According to r²SCAN molecular dynamics, the recoil ejection of Hf from the surface of hydroxylated monoclinic HfO2(001), with 7.6 bridging OH per nm², then modified (OH replaced by F: 0.9 per nm²) (kick along the outward normal to the Hf atom, which has 5 Hf-O and 1 Hf-F bonds to the surface and lies 1.75 Å below the highest atom, 1.06 nm² cell at 0 K, one trajectory after a recoil of 17.22 eV, the departing fragment being the kicked atoms with any ligands that hung on them, less any that have broken away) (remark: may be off, as the trajectory didn't conserve energy well) has a local magnetic moment of the ejected fragment (atomic spheres) at 13.3 fs of 0.00 Bohr magnetons, a local magnetic moment of the ejected fragment (atomic spheres) at 25.3 fs of 0.00 Bohr magnetons, a local magnetic moment of the ejected fragment (atomic spheres) at 40.3 fs of 0.00 Bohr magnetons, a local magnetic moment of the ejected fragment (atomic spheres) at 58.3 fs of 0.00 Bohr magnetons, a local magnetic moment of the ejected fragment (atomic spheres) at 77.8 fs of 0.00 Bohr magnetons and a local magnetic moment of the ejected fragment (atomic spheres) at 103.3 fs of 0.00 Bohr magnetons.
At the HSE06 level, the Hf-N pair ($\mathrm{Hf_{Y}}$–$\mathrm{N_{O}}$) in cubic yttrium sesquioxide (charge +1, spin 1/2, on the Y site with 6 O at a mean 2.28 Å, about C1 symmetry, nucleus: O with 4 Y at 2.24 to 2.32 Å, 3.04 Å from the atom with the most spin) shows a smallest-magnitude principal value of the ¹⁷O hyperfine tensor of -0.03 MHz, a principal component of A(¹⁷O) with the second-largest magnitude of -0.11 MHz, a principal component of A(¹⁷O) with the largest absolute value of -6.53 MHz and a core spin-polarisation contribution to A$_{iso}$(¹⁷O) of 1.57 MHz.
According to HSE06 ΔSCF on r²SCAN+rVV10 geometries, a Si atom (bonded to 2 H and 2 I, and to N of the surface) of intact adsorbed SiH2I2 on bare AlN (10$\bar{1}$0) substrate (surface coverage 1.08 nm⁻²) (remark: its lab check passed, but had no case like this; at best metastable, as a reacted form is lower) has a binding energy E$_{b}$ of the silicon 2p3/2 level with respect to the vacuum level of the surface without adsorbates (calibrated to one measured line) of 106.93 eV.
At the r²SCAN+rVV10 level, SiH2Cl2 adsorbed on bare GaP(110) (coverage 0.80 per nm², intact) (remark: at best metastable, as a reacted form is lower in r2SCAN+rVV10) shows an adsorbate net charge from Bader analysis of 0.01 e and a ΔE$_{vac}$ on adsorption of -0.67 eV.
At the HSE06-D3(BJ) level, the band of the umbrella of CH3 bonded to Si (3 modes per cell) at the reacting site before the step O-SiMe3* + SiCl4 → O-SiCl3* + SiMe3Cl (earlier: SiMe3(NMe2) binds at O-H and loses NMe2 as HNMe2) on Q³ α-cristobalite SiO$_{2}$(101) surface (4.9 SiOH nm⁻²) (in-plane cell area of 1.6 nm²) (remark: not checked against measurements) shows an infrared band strength per cell for out-of-plane polarisation of 21 km/mol.
According to r²SCAN+rVV10, polar orthorhombic (Pca21) ZrO$_{2}$ with Tb on 12.5% of the cation sites and compensating vacancies on 3.12% of the O sites (cell and ions relaxed to zero stress, single Zr$_{28}$Tb$_{4}$O$_{62}$ SQS cell) (remark: a more distorted form of the stress-free polar phase is lower) has an average QTAIM atomic charge of Tb of 2.21 e, an average QTAIM atomic charge of Zr of 2.68 e and an average QTAIM atomic charge of O of -1.35 e.
At the r2SCAN level, a Ga atom (bonded to 4 O; 3.89 Å from the defect) at an O vacancy (charge +2; the missing O was bonded to 2 Ga and 1 Zn; nearest metals Ga at 1.8 Å, Zn at 2.5 Å, Ga at 2.6 Å, Ga at 2.7 Å and Ga at 3.4 Å) in amorphous gallium-zinc oxide (1:1 Ga:Zn) (remark: such values missed their lab check; a learned potential made the glass; includes a lasting rearrangement of the glass) shows a ⁷¹Ga quadrupole coupling C_Q (eQV_zz/h) of -19.3 MHz and an asymmetry parameter of the nuclear quadrupole interaction of 0.53.
At the HSE06 on r²SCAN geometries level, an O atom (bonded to 2 In and 1 Ga; 2.44 Å from the defect) at an O vacancy holding two H (charge 0; as two H on metals; the missing O was bonded to 1 In, 1 Ga and 1 Zn; nearest metals Ga at 1.8 Å, Zn at 1.9 Å, In at 2.2 Å, Ga at 3.2 Å and Ga at 3.5 Å) in amorphous oxide with a metal composition of In:Ga:Zn = 3:2:1 (remark: such values missed their lab check; a learned potential made the glass) shows a ¹⁷O C_Q of 4.98 MHz.
According to rev-vdW-DF2//r²SCAN+rVV10, the etch step *Al + *OH + HF(g) → *Al-F + H2O(g) (HF turning OH into H2O) on alpha-Al$_{2}$O$_{3}$(1$\bar{1}$02) bearing 4.1 terminal OH/nm² and 4.1 bridging OH/nm² (simulation cell of 1.22 nm²) (remark: not checked against measurements) has a reaction energy from separated reactants to separated products of -0.21 eV, a net energy change from separated reactants to separated products at the best site located of -0.51 eV and a reaction energy before product desorption (relative to isolated reactants) of -1.86 eV.
At the rev-vdW-DF2 level, the reaction Al(acac)(CH3)2* → Al(acac)(CH3)* + CH3* on Al/Cu-terminated θ-CuAl2(101) (acac: acetylacetonate) (remark: this method missed its lab check) shows an E$_{TS}$ − E$_{IS}$, with the adsorbed reactant as initial state of 0.70 eV and an E$_{a}$,app (from the gas-phase reactant) of -0.47 eV.
According to r2SCAN, O in an interstitial position ($\mathrm{O_{i}}$) in molybdenum hemicarbide [Pbcn] (another low-energy site, O with 4 Mo and 3 C neighbors, 1.54 Å from the nearest ideal Mo lattice position) (remark: not checked against measurements; the lowest interstitial has a host atom off its site, which may take a high barrier to reach) has an energy relative to r2SCAN's most stable site (O next to 4 Mo, host C displaced off the lattice sites), without zero-point energy of 0.11 eV.
At the one-shot HSE06 on r²SCAN+rVV10 orbitals and geometries level, an isolated slab with 6 metal-atom layers built from bulk P21/c ZrO$_{2}$ in the (001) orientation (2×1 cell, bare, 2 Lu_Zr + 1 V_O per 54 Å² cell, dopants in the second cation layer) (remark: not checked against measurements; includes a move of the O vacancy to the surface; the k-mesh can miss a band edge; 4f levels left out) shows a vacuum level on the side nearer the dopants minus the valence band edge energy of 7.43 eV, an ionization energy at the surface far from the dopants of 8.86 eV, a dopant-side electron affinity of 2.31 eV, a depth of the conduction band minimum below the vacuum level of the far face of 3.73 eV and a theoretical bandgap energy (counting any surface states) of 5.1 eV.
According to rev-vdW-DF2, the reaction ScCl3* → ScCl2* + Cl* on Al/Sc-terminated Al3Sc(111) precovered with 3.4 CH3CH(CH2)CH3 per nm² (1.16 nm² cell) (remark: the saddle has no imaginary mode on a rigid slab; the layer rearranges into a higher form than its reference, and a lower one may exist) has a breaking Sc-Cl bond distance at the TS of 4.45 Å, a q$_{Bader}$(ads) at the TS of -0.50 e and a ZPE correction to E$_{a}$,fwd of -0.01 eV.
According to RPBE//r²SCAN+rVV10, the ligand transfer F* + AlCl3 → Cl* + AlFCl2, which hands Cl to a top Zr atom (originally bonded to 5 F and 3 O) on m-ZrO$_{2}$($\bar{1}$11) fluorinated to 18.0 F per nm² (surface area of 1.33 nm² per cell) (remark: not checked against measurements; the starting site has a lower form; the surface is metastable, as it has a lower form) has an energy of the most stable bound state found, relative to the separated reactants of -0.08 eV and a reaction energy from the strongest-bound state located to the separated products of 0.42 eV.
According to optB88-vdW//rev-vdW-DF2, the formation of CHOH* and O* from HCOOH* on the Rh(211) slab with EtCp preadsorbed at a surface density of 1.7 nm⁻² (in-plane cell area 1.78 nm²) (remark: the same calculation in rev-vdW-DF2 missed its lab check on clean surfaces' barriers; the clean surface's cell may differ in width) has a coverage-induced shift of the transition-state energy from its clean-surface value, both relative to the gas phase of -0.09 eV.
According to PBE0-D3(BJ) on r²SCAN+rVV10 geometries, the reaction Si-O + H2S → Si-SH + H-O of one molecule with one Si-O bond in Si$_{28}$B$_{6}$P$_{4}$O$_{75}$ model of BPSG with three B and two P for every 14 Si (for one 1.62 Å Si–O bond chosen for its low-energy transition state, attacked Si coordinated by 4 O, leaving O by 2 Si, Si–O–Si angle 144°) (remark: not checked against measurements; the glass is a bond-switching model) has an energy of the pre-reaction complex relative to the gas-phase molecule and the bare glass of -0.33 eV.
At the HSE06 level, Ga_Si near the Si$_{3}$N$_{4}$/Al$_{0.25}$Ga$_{0.75}$N heterointerface on the polar faces (within amorphous Si$_{3}$N$_{4}$, 5.6 Å from interface 1 (Al$_{0.25}$Ga$_{0.75}$N (0001), metal face, against Si$_{3}$N$_{4}$), 4 N neighbours at the site) (remark: one site in one model) shows a M$_{tot}$ (spin) for charge state 0 of 1 Bohr magnetons, a shortest interatomic distance from the Ga atom to a bonded neighbour, N, charge state 0 of 1.800 Å, a net atomic charge on the Ga atom from IAO population analysis, charge state 0 of 0.94 e and a highest Hirshfeld atomic spin density, on N, q = 0 of 0.67 Bohr magnetons.
According to PBEsol ΔSCF on r²SCAN+rVV10 geometries, a C atom (in C6H12NSi2; bonded to 3 H and Si; C-Si 1.87 Å; one of 2 alike) of reacted SiMe3(NHSiMe3) (split into C6H12NSi2 (on Ti) and 7 × H (on Ti)) on uncovered (0001) face of titanium (surface coverage 0.84 nm⁻²) (remark: not checked against measurements; other products may be lower; the hole is probably overscreened in this small cell; a charge-transfer final state, so the main line may lie higher) has a core-level C 1s binding-energy shift (relative to C bonded to 3 H and Si in gaseous SiMe3(NHSiMe3), after adding the adsorbate-free surface's work function) of -0.71 eV.
According to r²SCAN with a full core hole, an O atom (neighbours Zn at 2.00 Å (which has 5 O), In at 2.09 Å (6 O), In at 2.12 Å (6 O); 2.66 Å from the defect) at an O vacancy (charge +2; the missing O was bonded to 4 In; nearest metals In at 2.0 Å, In at 2.5 Å, In at 2.9 Å, In at 3.0 Å and Zn at 3.2 Å) in amorphous indium-zinc oxide (5:1 In:Zn) (remark: such values missed their lab check; a learned potential made the glass; includes a lasting rearrangement of the glass) has a ΔE$_{onset}$ (O K-edge XAS, relative to the same atom without the defect) of -0.38 eV and an O K-edge absorption centroid shift relative to the same atom without the defect of -0.07 eV.
According to PBEsol on r²SCAN geometries, Ir diffusion by exchange with a vacancy in columbium carbide [Fm$\bar{3}$m] (on the Nb sublattice, in a pair with one Nb vacancy) (remark: the same calculation in r2SCAN missed its lab check; the ideal crystal is unstable in this method) has an activation energy of diffusion at a fixed vacancy concentration of 4.01 eV.
According to r2SCAN, an In atom (bonded to 5 O; 3.86 Å from the defect) at interstitial H (charge +1; as a hydroxyl; nearest metals Zn at 2.4 Å, Ga at 2.6 Å, Zn at 2.6 Å, Zn at 2.7 Å and In at 2.8 Å) in amorphous oxide with a metal composition of In:Ga:Zn = 5:1:6 (remark: not checked against measurements; a learned potential made the glass; without the cell's charged background, about 0.2 eV higher per unit of positive charge; with the core hole its sign may differ) has an initial-state chemical shift of the In 1s binding energy from its mean in the defect-free film of 0.13 eV and an In 1s binding energy shift without final-state effects, relative to the same atom in the absence of the defect of 0.03 eV.
According to HISS, Ge on Hf's site near the interface of amorphous HfO2 on amorphous SiO2 (0.1 Å into the amorphous HfO2 from interface 2, at a site bonded to 7 O) (remark: one site in one model; includes a wider rearrangement of the stack; involves a charge at which the stack's own anions bond to each other; not converged with the cell's size; the same calculation in HSE06 missed its lab check) has an effective correlation energy U_eff at charge state +1 of -2.04 eV.
At the rev-vdW-DF2 level, a bilayer of PtSSe (Se-Pt-S from the bottom) on PtSSe (S-Pt-Se from the bottom) in AbC AbC stacking (sites labeled bottom to top, uppercase for anions and lowercase for cations) (remark: not checked against measurements; sensitive to the choice of valence shells) shows an interlayer distance between facing atomic planes of 2.828 Å.
According to HSE06-D3(BJ)//r²SCAN+rVV10 with a CCSD(T) cluster correction, the etch step (*N)2SiF2 + Cl(g) → (*N)SiClF2 + *N• (Cl• breaking the Si-N back bond, from the Si side; once the site has reacted with 1 HF; the site also has a dative bond to *NH2) on β-Si$_{3}$N$_{4}$(0001) facet functionalized with F at 6.0/nm² and NH at 6.0/nm² (surface area of 1.50 nm² per cell) (remark: this method missed its lab check on barriers; any barrier to the etchant's arrival is left out; semilocal DFT tends to lower or remove radicals' barriers; the saddle covers only a later part of the step; the saddle may be that of another motion; without the halogen atom's spin-orbit coupling) has a transition-state energy relative to the separated reactants of 0.28 eV.
At the dielectric-dependent range-separated hybrid r²SCAN level, Ta on Mo's site in free-standing monolayer 2H-MoS2 (remark: a charge is only barely stable; such values missed their lab check) shows a transition level ε(1+/0) measured from the VBM of 0.14 eV, a transition level ε(1+/0) measured down from the CBM of 2.61 eV and an ε(+1/0) − E$_{vac}$ of -6.52 eV.
At the PBEsol level, wurtzite MgO with 2 Zn on Mg sites in a 16-formula-unit supercell (single SQS, relaxed to zero stress) (remark: not checked against measurements; the wurtzite cell's phonons weren't tested) shows a ΔE vs. the rock-salt structure of 107.0 meV per formula unit.
At the r²SCAN+rVV10 level, V,N-codoped polar orthorhombic HfO$_{2}$ (Pca2₁) with V on 12.5% of cation sites and N on 6.25% of anion sites (cell and ions relaxed to zero stress, single Hf$_{28}$V$_{4}$O$_{60}$N$_{4}$ SQS cell) shows a density of 9.707 g/cm³ and an effective infrared-active mode frequency of 290 cm^-1.
According to harmonic transition-state theory on r²SCAN+rVV10//rev-vdW-DF2, the reaction SiH$_{3}$SiH$_{2}$SiH$_{2}$* → SiH$_{3}$SiH$_{2}$* + SiH$_{2}$* on Mo/Si-terminated tetragonal MoSi$_{2}$(110) (remark: the same calculation in rev-vdW-DF2 missed its lab check on barriers; an adsorbate has partly split) has a log10 of the reverse rate coefficient in s⁻¹ per surface site at 300 °C, for unit coverages of the reacting species of 6.3.
At the RPBE//r²SCAN+rVV10 level, initially bare hexagonal La2O3(0001), after adsorbing 0.8 HBr per nm² (1.20 nm² cell) shows a shift of the vacuum level from the unmodified surface, relative to the potential deep in the slab of 0.44 eV.
According to r²SCAN+rVV10, zinc-blende-type Zn$_{0.67}$Mg$_{0.33}$O alloyed with Al, with cation-site fractions of 12.5% Al and 6.25% compensating vacancies (cell and ions relaxed to zero stress, single Zn$_{23}$Mg$_{16}$Al$_{6}$O$_{48}$ SQS cell) has an average QTAIM atomic charge of Zn of 1.27 e, an average QTAIM atomic charge of Mg of 1.73 e, an average QTAIM atomic charge of Al of 2.56 e and an average QTAIM atomic charge of O of -1.51 e.
At the HSE06 level, the Sn-vacancy pair ($\mathrm{Sn_{Ge}}$–$\mathrm{V_{Si}}$) in zinc-blende SiGe (atomically ordered alloy, global-minimum geometry for each charge state q) (remark: the spin is unsure; not checked against measurements) shows an algebraically smallest eigenvalue of P$_{ij}$, the elastic dipole tensor, in the 0 charge state (positive if the crystal expands) of -15.9 eV, an intermediate eigenvalue of the elastic dipole tensor in charge state 0 (positive for lattice expansion) of 0.0 eV and a largest principal value of the elastic dipole tensor in charge state 0 (positive for lattice expansion) of 0.0 eV.
According to BEEF-vdW on rescaled rev-vdW-DF2 geometries, Sc in place of one Ni atom in the top plane of the Ni-terminated δ-Ni2Si(100) surface (axes b < a < c) (remark: the same calculation in rev-vdW-DF2 missed its lab check on pure metals; the clean slab may be magnetic) has a Sc_Ni defect formation energy (μ_Sc from solid Sc, μ_Ni from ferromagnetic bulk Ni) of -0.84 eV.